Computed values

O-precovered Rh(111) (9.9 O per nm²) with adsorbed CNC(CH2)NC, 1.01 nm² of surface per periodic cell; optB88-vdW//rev-vdW-DF2 (remark: the same calculation in rev-vdW-DF2 missed its lab check on clean surfaces; the layer rearranges into a higher form than its reference, and a lower one may exist; the search may have missed a lower arrangement of the layer); formation energy (against CH4(g), NH3(g) and H2(g)): 7.52 eV; change in adsorption energy from the clean surface (positive if weaker): 1.64 eV
adsorbed CF3 on W(110); optB88-vdW//rev-vdW-DF2 (remark: the same calculation in rev-vdW-DF2 missed its lab check; some starts fell apart, so it may be short-lived); formation energy (against HF(g), CH4(g) and H2(g)): 1.75 eV
F-precovered Mo(110) (10.7 F per nm²) with adsorbed BH2, 1.12 nm² of surface per periodic cell; r2SCAN+rVV10//rev-vdW-DF2 (remark: the same calculation in rev-vdW-DF2 missed its lab check on clean surfaces; the layer rearranges into a higher form than its reference, and a lower one may exist; the layer has a lower arrangement that the search missed); formation energy (against BH3(g) and H2(g)): -2.44 eV; change in adsorption energy from the clean surface (positive if weaker): 0.21 eV
H adatom on the Ru(0001) surface with an initial H areal density of 5.0 nm⁻², 1.59 nm² of surface per periodic cell; rev-vdW-DF2 (remark: this method missed its lab check on clean surfaces); formation energy (against H2(g)): -0.58 eV
O-site N dopant in a-InGaZnO4 (270 K/ps quench), O site coordinated by one Ga (1.84 Å), two Zn (1.98, 2.15 Å) and one In (2.20 Å) in the pristine host, Fermi level at CBM, relative to ½N2 and ½O2; r2SCAN (remark: a learned potential made the glass; not checked against measurements, and a related check on crystals missed; a single hole may be bound too weakly; one site in one model); formation energy (charge 0): 4.57 eV
Ni(CO)2 on Ni/Si-terminated NiSi(111); optB88-vdW//rev-vdW-DF2 (remark: the same calculation in rev-vdW-DF2 missed its lab check); formation energy (against Ni(s), CH4(g), H2O(g) and H2(g)): 2.32 eV